Calculated properties

3C-SiC was studied in GGA-PBEsol, where its ΔE relative to P63mc (form 1) equals 0.71 meV atom⁻¹.